bromellite (beryllium oxide), hydrogen in an interstitial position (H_i), charge +1, no free-carrier scattering, 1e20 defects/cm³; r2SCAN + T-matrix and Boltzmann transport (remark: this method missed its lab check on dopants that give free carriers; the defect's scattering is probably a little low; rough, as an atom is too loosely held to be harmonic); mean phonon-defect scattering rate at 3 THz (force-constant perturbation only): 14 ns⁻¹; mean phonon-defect scattering rate at 4 THz (force-constant perturbation only): 100 ns⁻¹; mean phonon-defect scattering rate at 6 THz (force-constant perturbation only): 230 ns⁻¹; mean phonon-defect scattering rate at 8 THz (force-constant perturbation only): 89 ns⁻¹; mean phonon-defect scattering rate at 12 THz (force-constant perturbation only): 84 ns⁻¹; mean phonon-defect scattering rate at 16 THz (force-constant perturbation only): 140 ns⁻¹
gas-phase dissociative ionization e⁻ + nHexNH2 → CH3CH2CH2CH2CH2⁺ (rearranged) + CH2NH2 + 2 e⁻, parent molecule: hexylamine; ωB97M-V//ωB97X-D3(BJ); 0 K thermochemical threshold energy: 10.27 eV
non-crystalline In–Ga–Zn oxide with [In]:[Ga]:[Zn] = 10:1:1, In atom (with a share of the trapped electrons; neighbours O at 2.16, 2.22, 2.31 and 2.41 Å; nearest metal In at 3.19 Å; 1.85 Å from the defect) at an O vacancy (charge 0; the missing O was bonded to 3 In; nearest metals In at 1.9 Å, In at 2.0 Å, In at 2.3 Å, In at 3.5 Å and In at 3.8 Å); LAK on r2SCAN geometries (remark: such values missed their lab check, which had only other elements; a learned potential made the glass; it may ionize in a larger cell; the sign means little, as η is near 1); C_Q(¹¹⁵In): -113 MHz; electric-field-gradient (EFG) asymmetry η: 0.96
Pca2₁ Hf0.5Zr0.5O2 with 3.12% Be on cation sites, compensated by vacancies on 1.56% of O sites, stress-free, one quasi-random Zr16Hf15BeO63 cell; r2SCAN+rVV10 (remark: not checked against measurements); average high-frequency dielectric constant ε∞: 4.81